DFT results

DFT (r2SCAN) run on Ta₂Ga₂C in P3̄m1 finished: heat of formation = -0.32 eV per atom
DFT (r2SCAN) run on Li₃Cd₃Ga₂Nb₄O₈ in P3̄m1 finished: heat of formation = -1.96 eV per atom
r2SCAN+rVV10 run on beryllium carbonate (BeCO₃) in P4₁22 finished: heat of formation = -2.08 eV per atom [measured: BeCO3 (phase not stated): formation enthalpy -245 kcal/mol (298.15 K)]
r2SCAN+rVV10 run on Ca6Sn13Te20 in P4/mmm finished: heat of formation = -0.75 eV per atom
r2SCAN+rVV10 run on NaBeSi3P5 in C2/c finished: heat of formation = -0.39 eV per atom
r2SCAN+rVV10 run on Nb2Te3SeI4 in P1 finished: heat of formation = -0.53 eV per atom
DFT (r2SCAN) run on Nb₇C₃N₆ in P3̄1m finished: heat of formation = -0.87 eV per atom
DFT (r2SCAN) run on Y₁₂ZrPd₁₂Sn₁₁ in Amm2 finished: heat of formation = -0.94 eV per atom
r2SCAN+rVV10 run on CuAl₃PN₅ in P2₁ finished: heat of formation = -1.16 eV per atom
r2SCAN+rVV10 run on Ca₂Be₂As₂S in R3̄m finished: heat of formation = -1.25 eV per atom
r2SCANh run on Ti₁₅TeO₃₂ in Cm finished: heat of formation = -3.18 eV per atom
r2SCAN+rVV10 run on AgIn₂AsSe₂ in I4̄m2 finished: heat of formation = -0.44 eV per atom
DFT (r2SCAN) run on Sr₂PtHfO₆ in P2₁/c finished: heat of formation = -2.72 eV per atom
r2SCAN+D3 run on Ca₂ZrSnN₄ in P2/c finished: heat of formation = -1.22 eV per atom
DFT (r2SCAN) run on RbCa₅Nb₆O₁₉ in Pmc2₁ finished: heat of formation = -3.07 eV per atom
r2SCAN+rVV10 run on Ir2Zn in P-3m1 finished: heat of formation = -0.08 eV per atom
DFT (r2SCAN) run on RbTaWO6 in Pnma finished: heat of formation = -2.57 eV per atom
HSE06+D3 run on InSbO₂S in Pnma finished: heat of formation = -1.09 eV per atom
hybrid DFT (HSE06) run on MgBe₂F₆ in P4₃2₁2 finished: heat of formation = -3.46 eV per atom
DFT (r2SCAN) run on Hf₃PdSb₇ in P2₁/m finished: heat of formation = -0.46 eV per atom
r2SCAN+D4 run on Al₃RhS₆ in Fdd2 finished: heat of formation = -1.04 eV per atom
r2SCAN+rVV10 run on tellurium hexafluoride (TeF₆) in R3̄ finished: heat of formation = -2.22 eV per atom
DFT (r2SCAN) run on Sc₄O₃N₂ in Cmcm finished: heat of formation = -3.02 eV per atom
r2SCAN+rVV10 run on K4YSb3Te8 in P4332 finished: heat of formation = -0.85 eV per atom